Computed values

## AlB$_2$N$_3$ (No. 36), under biaxial strain of +0.8% in the (010) plane
PBE results
energy relative to the unstrained cell: 1.509 meV/atom
mean in-plane stress, positive in tension: 4.257 GPa

## chalcopyrite lithium indium telluride (No. 122), under biaxial strain of +1.5% in the (001) plane
PBEsol results
energy relative to the unstrained cell: 1.115 meV/atom
mean in-plane stress, positive in tension: 0.362 GPa

## Al$_3$GaN$_4$ (No. 156), under uniaxial strain of -0.8% in the [0001] direction
PET-MAD-S 1.6+D3(BJ) (machine-learned potential) results
energy relative to the unstrained cell: 0.727 meV/atom
uniaxial stress, positive in tension: -2.701 GPa

## Mg$_3$O$_4$Zn (No. 166), under uniaxial strain of +1% in the [0001] direction
rigid-ion Morse (force field) results
energy relative to the unstrained cell: 0.834 meV/atom
uniaxial stress, positive in tension: 2.791 GPa

## C$_6$Ta$_4$VW (No. 156), (0001) in-plane biaxial strain of -3.6%, no out-of-plane cell relaxation
PET-MAD-S 1.6 (machine-learned potential) results
energy relative to the unstrained cell: 57.99 meV/atom
mean in-plane stress, positive in tension: -26.95 GPa

## BiSb$_3$SeTe$_5$ (No. 160), shear strain of +0.75% between the [100] and [010] directions
MACE-MPA-0+D3(BJ) (machine-learned potential) results
energy relative to the unstrained cell: 0.122 meV/atom
shear stress: 0.166 GPa

## wurtzite indium antimonide, under biaxial strain of +3.6% in the (11$\bar{2}$0) plane
PET-OMAD-S+D3(BJ) (machine-learned potential) results
energy relative to the unstrained cell: 20.53 meV/atom
mean in-plane stress, positive in tension: 2.704 GPa

## rock-salt lanthanum phosphide, under biaxial strain of -3% in the (001) plane
PBE results
energy relative to the unstrained cell: 31.59 meV/atom
mean in-plane stress, positive in tension: -6.526 GPa

## N$_5$NbTi$_4$ (No. 87), under biaxial strain of -1.5% in the (001) plane
PET-OMat-S (machine-learned potential) results
energy relative to the unstrained cell: 8.801 meV/atom
mean in-plane stress, positive in tension: -9.928 GPa

## BaO$_6$SnSrZr (No. 216), (001) in-plane biaxial strain of +2%, no out-of-plane cell relaxation
PET-MAD-S 1.6 (machine-learned potential) results
energy relative to the unstrained cell: 13.08 meV/atom
mean in-plane stress, positive in tension: 7.015 GPa

## C$_3$GeSi$_3$Sn (No. 25), under uniaxial strain of -3% in the [100] direction
PBE results
remark: doubtful
energy relative to the unstrained cell: 10.26 meV/atom

## Ge3SSeTe (Cm), uniaxial strain ε = +0.8% along [001]
PBE results
energy relative to the unstrained cell: 0.122 meV/atom
uniaxial stress, positive in tension: 0.226 GPa

## Si$_{11}$Sn (No. 8), under uniaxial strain of -0.75% in the [001] direction
PET-OMAD-S (machine-learned potential) results
energy relative to the unstrained cell: 0.476 meV/atom
uniaxial stress, positive in tension: -0.942 GPa

## Cd$_2$SSe (No. 115), under uniaxial strain of +2% in the [100] direction
PBEsol+D3 results
energy relative to the unstrained cell: 1.420 meV/atom
uniaxial stress, positive in tension: 0.867 GPa

## lithium bismuthide (No. 194), under uniaxial strain of +1.6% in the [11$\bar{2}$0] direction
vdW-DF-C09 results
energy relative to the unstrained cell: 1.124 meV/atom
uniaxial stress, positive in tension: 1.005 GPa

## tetragonal Ruddlesden-Popper Sr3Hf2O7 (I4/mmm), -1.2% uniaxial strain along [110]
CHGNet 0.3.0 (machine-learned potential) results
energy relative to the unstrained cell: 0.861 meV/atom
uniaxial stress, positive in tension: -1.591 GPa

## MoSe$_4$W (No. 51), under biaxial strain of +1% in the (001) plane
r2SCAN+D3(BJ) results
energy relative to the unstrained cell: 1.564 meV/atom
mean in-plane stress, positive in tension: 1.174 GPa

## cadmium telluride, under uniaxial strain of -1% in the [111] direction
MACE-MPA-0+D3(BJ) (machine-learned potential) results
energy relative to the unstrained cell: 0.494 meV/atom
uniaxial stress, positive in tension: -0.447 GPa

## BaB6 (Pm-3m), +3% biaxial strain in the (111) plane, other dimensions held
revPBE+D3(BJ) results
energy relative to the unstrained cell: 21.51 meV/atom
mean in-plane stress, positive in tension: 9.917 GPa

## bismuth nickelate (No. 161), (0001) in-plane biaxial strain of +1%, no out-of-plane cell relaxation
PET-OMAD-S (machine-learned potential) results
energy relative to the unstrained cell: 2.589 meV/atom
mean in-plane stress, positive in tension: 3.665 GPa

## manganese(II) sulfide (No. 166), under biaxial strain of +0.8% in the (0001) plane
SevenNet-0 (machine-learned potential) results
energy relative to the unstrained cell: 0.733 meV/atom
mean in-plane stress, positive in tension: 0.865 GPa

## AgCo$_4$Rh (No. 174), under biaxial strain of +1.5% in the (10$\bar{1}$0) plane
MACE-MPA-0 (machine-learned potential) results
energy relative to the unstrained cell: 4.535 meV/atom
mean in-plane stress, positive in tension: 3.719 GPa

## FeAl (Pm-3m), +2% uniaxial strain along [001], other dimensions held
MACE-MPA-0 (machine-learned potential) results
energy relative to the unstrained cell: 2.486 meV/atom
uniaxial stress, positive in tension: 3.175 GPa

## M'-yttrium tantalate (No. 13), under uniaxial strain of -0.8% in the [100] direction
MACE-MPA-0+D3(BJ) (machine-learned potential) results
energy relative to the unstrained cell: 0.571 meV/atom
uniaxial stress, positive in tension: -1.842 GPa

## wurtzite indium arsenide (No. 186), under biaxial strain of +1% in the (0001) plane
PBEsol results
energy relative to the unstrained cell: 1.803 meV/atom
mean in-plane stress, positive in tension: 1.137 GPa

## Al$_{10}$TaW (No. 149), under uniaxial strain of -2.4% in the [11$\bar{2}$0] direction
PBE results
energy relative to the unstrained cell: 5.654 meV/atom
uniaxial stress, positive in tension: -4.725 GPa

## ScGaN2 (R-3m), +0.5% biaxial strain in the (0001) plane
LDA results
energy relative to the unstrained cell: 0.844 meV/atom
mean in-plane stress, positive in tension: 2.655 GPa

## palmierite-type Ba$_3$Nb$_2$O$_8$, +4.5% [1$\bar{1}$00] uniaxial strain, lateral dimensions fixed
PBE results
energy relative to the unstrained cell: 8.082 meV/atom
uniaxial stress, positive in tension: 3.132 GPa

## germanium selenide, nanosheet, +1.6% in-plane uniaxial strain perpendicular to the shortest lattice vector
PBE results
energy relative to the unstrained cell: 1.482 meV/atom
uniaxial stress, positive in tension: 0.497 N/m

## C$_2$GeSi (No. 187), (10$\bar{1}$0) in-plane biaxial strain of -2.25%, no out-of-plane cell relaxation
HSE06 results
remark: doubtful: it includes the strain energy of another functional's geometry
energy relative to the unstrained cell: 9.069 meV/atom

## cubic perovskite NbO$_3$Sr (No. 221), under uniaxial strain of +1.6% in the [111] direction
PBEsol results
energy relative to the unstrained cell: 1.509 meV/atom
uniaxial stress, positive in tension: 2.493 GPa

## Ru4Cu3Al3 (C2/m), +3% biaxial strain in the (001) plane, other dimensions held
PET-OMAD-S (machine-learned potential) results
energy relative to the unstrained cell: 26.40 meV/atom
mean in-plane stress, positive in tension: 10.21 GPa